First-principles data

DFT (r2SCAN) gives a Ga atom (neighbours O at 1.89, 1.89, 1.97 and 2.01 Å; H at 1.62 Å; nearest metal Zn at 2.93 Å; 1.62 Å from the defect) at interstitial H (charge -1; as H on metal; nearest metals Ga at 1.6 Å, Zn at 2.4 Å, Zn at 2.4 Å, Zn at 2.8 Å and In at 3.0 Å) in amorphous InGaZnO4 of low density (5.24 g/cm³) (remark: not checked against measurements; a learned potential made the glass; usually not the lowest form at this charge; without the cell's charged background, about 0.2 eV higher per unit of positive charge; with the core hole its sign may differ) an initial-state Ga 1s core-level binding energy shift relative to the Ga average in the defect-free film of -0.37 eV and an initial-state Ga 1s core-level binding energy shift relative to the same atom in the defect-free structure of -0.22 eV. DFT (r2SCAN) gives Si3Ge (P-4m2) with In on 12.5% of the Ge sites (1.5×10²¹ cm⁻³) (ordered alloy, periodic array of neutral dopants, at the undoped r2SCAN lattice, no spin-orbit coupling) (remark: not checked against measurements) a distance of E_F below the VB edge of 0.397 eV and an E_C − E_F of 0.772 eV. r²SCAN+rVV10 predicts that the reaction [S]* + MoO2Cl2 → Cl* + [S]MoO2Cl* at a full inhibitor layer of hexanethiol (bound by HexSH → C6H13* + S* + ½ H2; 2.6 per nm²) on bare Mo(110) (1.54 nm² cell) (remark: not checked against measurements) has an E(adsorbed products) − E(separated reactants) of -2.20 eV and a reaction energy from the separated reactants to the separated products of 3.78 eV. rev-vdW-DF2//r²SCAN+rVV10 gives the etch step (*O)Si(CH3)3 + HF(g) → *OH + SiF(CH3)3(g) (HF breaking the last Si-O back bond) on low-cristobalite SiO2(101) carrying 4.9 single silanol (≡Si–OH) sites per nm² (in-plane cell area of 1.63 nm²) (remark: r2SCAN+rVV10 missed its lab check on barriers; a lower path may exist) an E(TS) − E(adsorbed reactants) of 1.37 eV, a barrier height relative to the separated reactants of 0.71 eV and a reverse barrier height measured from the adsorbed product state of 1.36 eV. ωB97M-V//ωB97X-D3(BJ) predicts that the dissociation of an isolated MoOF4 molecule into MoF4 and O⁻ upon capture of a free electron (remark: not checked against measurements; unsure, as CCSD(T) disagrees) has a thermodynamic threshold (T = 0 K) of 4.10 eV. RPBE//r²SCAN+rVV10 gives the ligand transfer F* + Sn(acac)2 → acac* + SnF(acac), which hands acac to a top La atom (originally bonded to 9 F) on (0001) LaF3 (cell area 1.33 nm²) (remark: r2SCAN+rVV10 missed its lab check on barriers; a higher saddle may lie on the way; a lower path may exist; the saddle covers only a later part of the step; the saddle covers only part of the step) an E_a,rev (from the adsorbed products) of 0.22 eV. DFT (r2SCAN) gives P migration by the interstitial mechanism in CuAu-I ordered InGaAs2 in P-4m2 (an ordered alloy, path: the lowest for long-range travel within one plane, charge +1) (remark: a rival form or path lies close; not checked against measurements) a pressure derivative of the migration barrier, dE_m/dP of -4.0 Å3, a ∂E_m/∂ε_biax in the (001) plane, tensile strain positive of 101 meV/%, a min. dE_m/dε over orientations (uniaxial stress ∥ [100], tetragonal cell, tensile ε > 0) of 33 meV/% and a largest (most positive) strain coefficient of the migration barrier over all orientations, uniaxial tension along tetragonal [100] of 67 meV/%. scalar-relativistic r²SCAN gives an isolated pair of neutral Ti and Se atoms (lowest electronic state found, spin-unrestricted) a ⟨S²⟩(R = 0.6 Å) of 0.00, a ⟨S²⟩(R = 0.7 Å) of 0.00, a ⟨S²⟩(R = 0.8 Å) of 0.00, a ⟨S²⟩(R = 0.9 Å) of 0.00, a ⟨S²⟩(R = 1 Å) of 2.00 and a ⟨S²⟩(R = 1.1 Å) of 6.01. RPBE//rev-vdW-DF2 predicts that the reaction NH* → H* + N* on Si-terminated TiSi(210) (axes b < c < a) (remark: not checked against measurements) has a reaction energy relative to isolated adsorbed species, without coadsorbate interactions of 0.41 eV. PBEsol on rescaled r²SCAN geometries (VASP) predicts that S on As's site at the antiphase boundary on (110) in GaAs in F-43m (after sliding sideways from the ideal structure, charge +1, relative to its site in the bulk) (remark: not checked against measurements; the reference site may not be converged) has a site energy ΔE with a coordination shell of 1 As and 3 Ga, 1.1 Å from the central plane of the planar defect of 0.414 eV and an E_site at d = 3.0 Å from the fault center (next to 4 Ga) of -0.075 eV. r²SCAN with a full core hole gives an O atom (neighbours Ga at 1.82 Å (which has 4 O), Zn at 1.95 Å (4 O), Zn at 1.99 Å (4 O); 2.77 Å from the defect) at an O vacancy (charge +2; the missing O was bonded to 1 In, 2 Ga and 1 Zn; nearest metals Zn at 2.3 Å, In at 2.6 Å, Ga at 2.8 Å, Ga at 2.9 Å and Ga at 3.1 Å) in a-In–Ga–Zn–O with cation ratio In:Ga:Zn = 1:3:6 (remark: such values missed their lab check; a learned potential made the glass) a chemical shift of the O K absorption edge onset vs. the same atom with the defect absent of -0.49 eV and an O K-edge absorption centroid shift relative to the same atom without the defect of -0.41 eV. PBE0-D3(BJ)//ωB97X-D3(BJ) gives gaseous AsF (name: arsenic monofluoride) (remark: not checked against measurements) an IE_v of 9.50 eV, an IP_ad of 9.40 eV, a vertical electron affinity of 0.88 eV, an adiabatic electron affinity (AEA) of 0.98 eV and a vertical photodetachment energy of the anion of 1.07 eV. r²SCAN-D4//ωB97X-D3(BJ) predicts that the gas-phase dissociation WF5(OiPr) → WF5 + OiPr (remark: not checked against measurements) has a BDE(0 K) of 4.22 eV. detailed balance with unit sticking on rev-vdW-DF2 gives AlF3(ads) on Ir(111) (remark: this method missed its lab check on binding energies) a log10 of the rate constant for desorption in s⁻¹ at 200 °C of 4.0, a log10 of the rate constant for desorption in s⁻¹ at 300 °C of 6.1 and a log10 of the rate constant for desorption in s⁻¹ at 400 °C of 7.6. HSE06+D3(BJ)//r²SCAN+rVV10 gives Mn_4 cluster on the clean m-HfO2(-111) surface (lowest-energy isomer identified, without surface reaction) (remark: the same calculation in r2SCAN+rVV10 missed its lab check) a binding energy per atom relative to free atoms (positive = bound) of 1.73 eV and an energy required to break up into separate 2- and 2-atom clusters on the surface of 1.17 eV. harmonic transition-state theory on RPBE//rev-vdW-DF2 predicts that the Langmuir–Hinshelwood step Al(C2H5)(a) + H(a) → Al(a) + C2H6(a) on the Al-terminated (110) face of Al3Ta has a log10 of the backward rate constant in site⁻¹ s⁻¹ at 300 °C and unit coverages of -6.1. hybrid DFT (HSE06) predicts that aluminum at an interstitial site in cubic yttrium(III) oxide (remark: a lower state may be missing; this method missed its lab check on levels) has a full width at half maximum of the emission band at room temperature for hole capture at charge +2 of 0.65 eV. r²SCAN-D4//ωB97X-D3(BJ) gives the gas-phase dissociative ionization e⁻ + SnH2(vinyl) → SnH2⁺ (as loosely held pieces) + C2H3 + 2 e⁻ (remark: not checked against measurements) a thermodynamic threshold (T = 0 K) of 9.86 eV. DFT (r2SCAN) predicts that the bound P–vacancy pair, with the vacancy on the Ni site, in nickel monosilicide in Pnma, no. 62 (remark: not checked against measurements) has a log₁₀(N_vac/N_host) for a trapped P fraction of 0.5 at T = 100 °C of -27.2, a log₁₀(N_vac/N_host) for a trapped P fraction of 0.5 at T = 400 °C of -15.4 and a log₁₀(N_vac/N_host) for a trapped P fraction of 0.5 at T = 800 °C of -9.9. r²SCAN+rVV10 on rescaled PBEsol geometries predicts that atomic chlorine adsorbed on the (0001) surface of elemental ruthenium in P63/mmc, no. 194 (unreconstructed vicinal (01-19) surface with alternating A and B steps, mean terrace width 10.5 Å, Cl in an fcc site at the close-packed B step (triangular microfacet), bound to 2 step-edge and 1 terrace Ru atoms, one Cl per 8.1 Å of step length) (remark: not checked against measurements) has a ΔE vs. lowest-energy terrace site of -0.23 eV. PBEsol (partly with r²SCAN force constants) + T-matrix and Boltzmann transport predicts that a bromine substitutional on carbon in 4H-carborundum in P63mc, no. 186 (4H structure, h site of the C sublattice, defect charge +3, scattering by free carriers omitted, mean over directions) (remark: the same calculation in r2SCAN missed its lab check on dopants that give free carriers; the defect's scattering is probably a little low; from a small supercell, whose images affect the defect strongly) has a defect concentration for a 10% reduction in lattice thermal conductivity at room temperature of 1.4e+18 cm^-3 and a defect concentration for a 50% reduction in lattice thermal conductivity at room temperature of 3.9e+19 cm^-3. scalar-relativistic r²SCAN gives a pair of neutral Sr and Te atoms in vacuum (minimum-energy electronic state among those found) a HOMO energy at 0.3 Å of -3.49 eV, a HOMO energy at 0.35 Å of -3.83 eV, a HOMO energy at 0.4 Å of -3.61 eV, a HOMO energy at 0.45 Å of -4.03 eV, a HOMO energy at 0.5 Å of -4.60 eV and a HOMO energy at 0.6 Å of -4.36 eV. r²SCAN+rVV10//rev-vdW-DF2 gives IrSi(011) (Si termination, axes b < a < c) with a CH adlayer (A = 1.57 nm²) (remark: not checked against measurements; the surface itself rearranges; lies above a mixture of thinner and denser layers in rev-vdW-DF2) an average formation energy per adsorbate at a coverage of 2.5 nm⁻², relative to gas-phase CH4 and H2 of 1.85 eV and an average formation energy per adsorbate at a coverage of 5.1 nm⁻², relative to gas-phase CH4 and H2 of 1.84 eV. optB88-vdW//rev-vdW-DF2 predicts that the fragmentation of cyclo[CH(SiI2)CHCHCHCH] into cyclopentadienyl and SiI2 (all species adsorbed) on the Si-terminated (10-11) plane of MoSi2 in its hexagonal phase (remark: the same calculation in rev-vdW-DF2 missed its lab check; the surface itself rearranges) has a barrier height from the adsorbed reactant to the transition state of 0.82 eV. r²SCAN-D4//ωB97X-D3(BJ) predicts that the gas-phase dissociation AsH2(vinyl) → AsH(vinyl) + H (remark: not checked against measurements) has a BDE(0 K) of 2.82 eV. optB88-vdW//rev-vdW-DF2 predicts that the CO adsorbate on the mixed molybdenum/nitrogen termination of beta-Mo2N(001) (remark: the same calculation in rev-vdW-DF2 missed its lab check on binding energies) has a ΔG_ads (harmonic approximation, 200 °C, 10 Pa) of -0.75 eV, a ΔG_ads (harmonic approximation, 300 °C, 10 Pa) of -0.51 eV and a ΔG_ads (harmonic approximation, 400 °C, 10 Pa) of -0.27 eV. r²SCAN-D4//ωB97X-D3(BJ) gives the gas-phase dissociation Zr(NMe2)2(OH)2 → Zr(NMe2)(OH)2 + NMe2 (remark: not checked against measurements) a BDE(0 K) of 3.42 eV. r²SCAN+rVV10 predicts that a free-standing β-Ga2O3 (001) slab (C2/m phase) with 6 cation layers (indexed on a 12.2 × 3.0 × 5.8 Å cell, 2×1 cell, with 1 × (O replaced by 2 Cl) on each face per 37 Å² cell) (remark: not checked against measurements) has a cation sublattice layer spacing L1–L2 (L1 at the surface, both faces averaged) of 2.715 Å, a cation sublattice layer spacing L2–L3 (L1 at the surface, both faces averaged) of 2.930 Å and a cation sublattice layer spacing L3–L4 (L1 at the surface, both faces averaged) of 2.712 Å. r²SCAN+rVV10 gives the reaction NH2* + H2O2 → OOH* + NH3 (surface group's replacement) on amorphous Si2N2O with 1.7 NH2, 3.4 OH and 3.4 NH per nm² (surface supercell of 1.18 nm²) (remark: one patch of a glass that a learned potential made) a zero-point correction to E_a from the adsorbed state of 0.05 eV, a ZPE(TS) − ZPE(separated reactants) of 0.13 eV and a ΔZPE_ads before reaction of 0.09 eV. DFT (LDA) predicts that Hf0.5Zr0.5O2:Er (Pca2₁, 6.25% cation-site substitution, 1.56% of O sites vacant for charge balance) ((111) film, -2% biaxial strain, Hf15Zr15Er2O63 SQS cell, single domain, axis 1 = long axis, axis 3 ∥ P (fluorite reference)) (remark: not checked against measurements) has a piezoelectric stress constant e33 of -2.01 C/m2, a piezoelectric stress constant e31 of -0.53 C/m2, a piezoelectric stress constant e32 of -1.63 C/m2, a piezoelectric stress constant e15 of -0.01 C/m2 and a piezoelectric stress constant e24 of 0.81 C/m2. r²SCAN on r²SCAN+rVV10 geometries gives a surface O atom (bonded to H and 3 In; 0.3 Å below the surface's top heavy atom; one of 3 alike) of hydroxylated bixbyite In2O3(111), with 3.4 bridging OH per nm² a Bader charge on O in the ground state of -1.32 e and a Q_Bader of O (final state, incl. core-hole charge) of -0.86 e. CCSD(T)//ωB97X-D3(BJ) predicts that dissociative electron ionisation of an isolated TiCl(OH) molecule into TiCl⁺, neutral OH and 2 outgoing electrons (remark: not checked against measurements) has a thermodynamic threshold (T = 0 K) of 12.49 eV.